DFT results

Within GGA-PBE, a 2D form of ordered SnS$_{0.5}$Se$_{1.5}$ (same cell size and shape as Mo$_2$SSe$_3$) is found to have a vacuum work function of 5.42 eV.
A 2D form of VS$_2$ was studied in DFT-LDA, where its vacuum work function equals 5.67 eV.
A sheet of WTiTe4 was studied in GGA-PBEsol (remark: doubtful), where its vacuum work function equals 4.87 eV.
Within GGA-PBE, a sheet of CoC2N2S2 (+1.5% uniaxial strain in its plane, at right angles to a shortest lattice vector) is found to have a vacuum work function of 4.87 eV.
Within GGA-PBEsol, a sheet of HfSnSe2Te2 (remark: doubtful) is found to have a vacuum work function of 5.48 eV.
A 2D form of SnSTe was studied in GGA-PBE (remark: doubtful), where its vacuum work function equals 4.83 eV.
A 2D form of ReMoS$_4$ (ε$_{biax}$ = +0.8% in plane) was studied in GGA-PBE, where its vacuum work function equals 4.47 eV.
A 2D form of ordered Ta$_{0.5}$Nb$_{0.5}$Te$_2$ was studied in BLYP, where its vacuum work function equals 4.65 eV.